First-principles data

V2Mo2O11 (Cc) was studied in r2SCAN, where its calculated E_g equals 1.51 eV.